First-principles data

| compound | space group | case | theory | EA [eV] |
|---|---|---|---|---|
| BaSF | C2/m | (100) surface, 5.9 Å film | r2SCAN | 1.10 |
| strontium calcium bismuth sulfide Sr2Ca2Bi2S | I4/mmm | (100) slab, 10.3 Å thick layer | WC | 2.08 |
| ordered Sr0.5Ca0.5CuAs | P-3m1 | (11-20) slab, 4.2 Å thick layer | r2SCAN | 2.68 |
| ordered Mg0.5Cd0.5S | - | (010)-oriented slab, around 13 angstroms thick, outermost magnesium swapped out for tin | PBEsol | 3.47 |
| potassium barium bismuth oxide KBa2BiO5 | Immm | (100) slab, 8.6 Å thick layer | vdW-DF2 | 2.55 |
| potassium beryllium phosphide K4BeP2 | R-3m | (11-20) slab, 5.5 Å thick layer | WC | 1.38 |
| okayamalite (Ca2B2SiO7) | - | (100) slab, 7.1 Å thick layer | r2SCAN+D4 | 0.88 |
| ZnYAsO | R-3m | (11-20) slab, 5.9 Å thick layer | SOGGA | 3.11 |